adsorbed Mo monomer on I-modified Ru(0001) (¼ ML I)
functional: r2SCAN+rVV10
remark: the slab's magnetism may be an artefact; the added element's arrangement is assumed
closest Ru separation at the energetically most favourable adsorption site: 2.28 Å
zad − z_top(clean) at the lowest-energy site: -0.53 Å
net Bader charge at the lowest-energy adsorption site: 0.55 e
absolute Hirshfeld spin moment of the adatom at its most stable site: 0.00 Bohr magnetons